Simulation summary

compound	space group	theory	lowest zone-centre optic mode frequency (negative when imaginary) [cm^-1]
Li8Al	I4/mmm	PBEsol	185.8